Simulation summary

Within ωB97M-V/SMD//B3LYP-D4, the aqueous reaction NH2OH + H16O2Si10 (SMILES O[Si]1(O)[SiH]2[SiH2][SiH]3[SiH2][SiH]([SiH2]2)[SiH2][SiH]1[SiH2]3) → H19NO3Si10 (SMILES NO[Si](O)(O)[SiH]1[SiH2][SiH]2[SiH2][SiH2][SiH2][SiH]([SiH2]2)[SiH2]1) (undissociated species, c = 1 mol/L, pure H2O as implicit solvent only) (remark: checked against only a few measurements) is found to have a ΔG at 25 °C of -67.9 kJ/mol and a reaction energy (electronic, no ZPE or thermal corrections) of -108.5 kJ/mol. the reaction HCl + Ti(OH)3(OTiF2(OH)) → TiF2Cl(OH) + Ti(OH)4 in aqueous solution (undissociated species, c = 1 mol/L, pure H2O as implicit solvent only) was studied in r²SCAN-D4/SMD//B3LYP-D4 (remark: checked against only a few measurements), where its ΔG at 25 °C equals -2.7 kJ/mol. Within LC-ωPBE-D3(BJ)/SMD//B3LYP-D4, the aqueous reaction HOCl + Ge(GeH3)4 → HCl + Ge(GeH3)3(OGeH3) (undissociated molecules at 1 mol/L in pure water, no explicit solvent) (remark: checked against only a few measurements) is found to have a ΔG at 25 °C of -244.8 kJ/mol. Within PBE0-D3(BJ)/SMD//B3LYP-D4, the process H2O2 + Si(OSiH3)4 → Si(OOH)(OSiH3)3 + SiH3(OH) in the aqueous phase (undissociated species, c = 1 mol/L, pure H2O as implicit solvent only) (remark: checked against only a few measurements) is found to have a ΔG at 25 °C of 35.9 kJ/mol. Within DLPNO-CCSD(T)/CBS//B3LYP-D4 plus ωB97M-V/SMD solvation, the reaction HF + Si(OH)3(OSc(OH)2(H2O)) → Si(OH)4 + ScF(OH)2(H2O) in aqueous solution (undissociated species, c = 1 mol/L, pure H2O as implicit solvent only) (remark: checked against only a few measurements; the continuum hydrates HF too weakly) is found to have a ΔG at 25 °C of -42.9 kJ/mol. Within DLPNO-CCSD(T)/CBS//B3LYP-D4 plus ωB97M-V/SMD solvation, the reaction H3PO4 + TiF3(NH2) → NH3 + TiF3(OP(O)(OH)2) in water (undissociated species, c = 1 mol/L, pure H2O as implicit solvent only) (remark: checked against only a few measurements) is found to have a ΔG at 25 °C of -40.6 kJ/mol. Within DLPNO-CCSD(T)/CBS//B3LYP-D4 plus ωB97M-V/SMD solvation, the process HCl + Ge(OH)2(GeH3)(OGeH3) → GeH3(OH) + GeCl(OH)2(GeH3) in the aqueous phase (undissociated species, c = 1 mol/L, pure H2O as implicit solvent only) (remark: checked against only a few measurements) is found to have a ΔG at 25 °C of -37.5 kJ/mol. Within r²SCAN-D4/SMD//B3LYP-D4, the process HF + SiH3(NH2) → SiH2F(NH2) + H2 in the aqueous phase (undissociated species, c = 1 mol/L, pure H2O as implicit solvent only) (remark: checked against only a few measurements; the continuum hydrates HF too weakly) is found to have a ΔG at 25 °C of -127.0 kJ/mol. the aqueous reaction HCl + In(NH2)2(NH3)(NHIn(NH2)2(NH3)) → InCl(NH2)2(NH3) + In(NH2)3(NH3) (undissociated molecules at 1 mol/L in pure water, no explicit solvent) was studied in ωB97M-V/C-PCM//B3LYP-D4 (remark: checked against only a few measurements), where its ΔG at 25 °C equals -122.5 kJ/mol. Within PBE0-D3(BJ)/SMD//B3LYP-D4, the process Si(NH2)2(NHSiH3)2 + H2O2 → SiH3(NH2) + Si(NH2)2(OOH)(NHSiH3) in the aqueous phase (undissociated species, c = 1 mol/L, pure H2O as implicit solvent only) (remark: checked against only a few measurements) is found to have a ΔG at 25 °C of -19.9 kJ/mol. the process Br2 + SiH2(GeH3)2 → GeH3Br + SiH2Br(GeH3) in the aqueous phase (undissociated species, c = 1 mol/L, pure H2O as implicit solvent only) was studied in LC-ωPBE-D3(BJ)/SMD//B3LYP-D4 (remark: checked against only a few measurements), where its ΔG at 25 °C equals -255.4 kJ/mol. Within DLPNO-CCSD(T)/CBS//B3LYP-D4 plus ωB97M-V/SMD solvation, the process HF + Ge(OH)(OGeOH) → GeF(OH) + Ge(OH)2 in the aqueous phase (undissociated species, c = 1 mol/L, pure H2O as implicit solvent only) (remark: checked against only a few measurements; the continuum hydrates HF too weakly) is found to have a ΔG at 25 °C of -31.9 kJ/mol. the process CH3C(O)OOH + Ge(GeH3)(OGeH3)3 → CH3COOH + Ge(OGeH3)4 in the aqueous phase (undissociated species, c = 1 mol/L, pure H2O as implicit solvent only) was studied in LC-ωPBE-D3(BJ)/SMD//B3LYP-D4 (remark: checked against only a few measurements), where its ΔG at 25 °C equals -372.6 kJ/mol. the reaction H2O2 + Hf(OH)3(NHHf(OH)3) → Hf(OH)3(OOH) + Hf(OH)3(NH2) in aqueous solution (undissociated species, c = 1 mol/L, pure H2O as implicit solvent only) was studied in ωB97M-V/C-PCM//B3LYP-D4 (remark: checked against only a few measurements), where its ΔG at 25 °C equals -71.5 kJ/mol. the aqueous-phase reaction of Sc(OH)2(OScF2(H2O))(H2O) with H2O2 to give ScF2(OOH)(H2O) and Sc(OH)3(H2O) (undissociated species, c = 1 mol/L, pure H2O as implicit solvent only) was studied in DLPNO-CCSD(T)/CBS//B3LYP-D4 plus ωB97M-V/SMD solvation (remark: checked against only a few measurements), where its ΔG at 25 °C equals 21.1 kJ/mol. the aqueous reaction HOCl + GeH(OH)2(GeH3) → HCl + GeH(OH)2(OGeH3) (undissociated molecules at 1 mol/L in pure water, no explicit solvent) was studied in ωB97M-V/C-PCM//B3LYP-D4 (remark: checked against only a few measurements), where its ΔG at 25 °C equals -292.1 kJ/mol.